ordered BeS₀.₅Te₀.₅ in I4̄2d, As_S, on 1 of 8 sublattice sites by r2SCAN (remark: doubtful) → net spin magnetization integrated over the cell 0.327 μB, maximum atom-resolved spin moment 0.087 μB